First-principles data

According to DD-r2SCAN, a Mg–vacancy defect pair (MgHf–VO) in monoclinic hafnium dioxide (charge-state-specific ground-state geometry) (remark: a doubtful electronic state; its two charges lie on unlike sites or axes; not checked against measurements) has a (-/2-) thermodynamic transition level above the valence band edge of 5.56 eV, a pressure coefficient of the (-1/-2) charge transition level with respect to the valence band edge of 7 meV/GPa and a shift per unit pressure of the (-1/-2) trap depth measured from the conduction band edge, EC − ET of 1 meV/GPa.